- O₉P₂Ti₂ (P1̄, triclinic), Nd_Ti, 2i site, fractional coordinates 0.28, 0.77, 0.15, growth regime where this defect forms most readily: r²SCAN with HSE06 band edges (remark: further charges may be stable) defect formation energy at mid-gap 2.61 eV
- wurtzite AlN, gallium–vacancy pair moving on the aluminum sublattice, q = -3: RPA+ on HSE06's orbitals (remark: this method missed its lab check) E_m in the (0 0 1) plane 2.17 eV
- Sn7GeO16 (Immm): r²SCAN bandgap calculated with spin–orbit coupling (SOC) 1.75 eV
- I₃La (Cmcm, orthorhombic): r²SCAN+rVV10 E_exf per unit area 14.4 meV/Å^2, E_exfol/atom 80 meV atom⁻¹, single-layer ionization energy (IE) 6.30 eV, monolayer electron affinity χ 3.78 eV
- CCr₂ (Pnnm, orthorhombic), neutral V_C, C-rich limit: r²SCAN E_form 1.28 eV
- Bi₄IrPt (P2/m, monoclinic): r²SCAN+rVV10 shortest Ir–Bi bond length 2.73 Å, shortest Pt–Bi bond length 2.77 Å
- orthorhombic LaInO3 (Pnma), In vacancy, in the growth that favours it most: r²SCAN with HSE06 band edges defect formation energy at mid-gap 2.23 eV
- La4GeSe3 (I4/mmm): r²SCAN+rVV10 shortest La–Ge bond length 3.02 Å, shortest La–Se bond length 3.06 Å
- (101) HfPd₄Sb₄Ti₂ surface (I4̄2m, tetragonal), terminated by half a plane of Sb over Pd: r²SCAN calculated forbidden gap width at the crystal surface 0.00 eV
- (011) Al₅MgRh₆ surface (Immm, orthorhombic), terminated by Mg over Rh and, on the other side, terminated by Rh over Al, Rh, Al and Rh: r²SCAN mean surface excess energy per unit area 2.44 J/m^2, average isotropic surface stress (positive = tensile) 2.3 N/m
- BaPtSn3 (I4mm), (001) surface, ending in half a plane of Ba over Sn: r²SCAN work function Φ 2.69 eV
- AsBiIr₂Ti₂ (Pm, monoclinic), V_Bi, under growth conditions most conducive to the defect, on the 1a site at (0.49, 0, 0.01): r²SCAN with HSE06 band edges defect formation energy at mid-gap 3.81 eV
- ZB InP, V_In-N_P: HSE06 (remark: N_P–v_In can rearrange into a lower defect) metastable (−/2−) CTL above the VBM 0.67 eV, metastable (−/2−) CTL below the CBM 0.68 eV
- (001) La₃N₂Sb surface (Pmmn, orthorhombic), terminated by Sb over 2 La, from the bulk band edges: r²SCAN ionization potential 2.70 eV
- AsCrO₄ (Pnma, orthorhombic): r²SCAN+U calculated minimum direct band gap 2.43 eV
- (013) CoNi₂ surface (Immm, orthorhombic), terminated by CoNi₂ over CoNi₂: r²SCAN outward relaxation of surface Ni atoms relative to the slab center -0.02 Å, outward relaxation of surface Co atoms relative to the slab center -0.07 Å